First-principles data

A Ti atom (in ClTi; bonded to Cl, and to 3 O of the surface) of the adsorbed product of the step O-H* + (O)2TiCl2* → (O)3TiCl* + HCl (earlier: TiCl4 binds at O-H and loses Cl as HCl, then the grafted group loses Cl as HCl to another O-H) on hydroxylated α-Al2O3(0001) (15.3 bridging OH/nm²) (adsorbed at a surface density of 0.73 × 10¹⁴ per cm²) was studied in r2SCAN+rVV10 (remark: the product may have lower forms), where its r(Ti-Cl) equals 2.27 Å, its distance from Ti to the nearest surface O atom equals 1.78 Å, its d_max(Ti–O) to the surface equals 1.80 Å and its height along the surface normal, measured from the adsorbate-free slab's topmost heavy atom equals 0.7 Å.